free-standing (010) slab of polar orthorhombic (Pca21) Hf₀.₅Zr₀.₅O₂ with 6 cation layers, polar axis c, Hf and Zr in alternate planes, 2×1 cell, bare, doped with 2 N for O and 1 O vacancy per 53 Å² cell, dopants in the outermost cation layer by r2SCAN+rVV10 (remark: not checked against measurements) → mean N–cation coordination number 4, mean distance from N to its bonded neighbours 2.135 Å, average Bader charge of N -1.64 e, nearest-neighbor N–N distance 5.03 Å, closest N-to-O-vacancy distance 4.06 Å, average change in host bond vectors far from the dopant sites 0.13 Å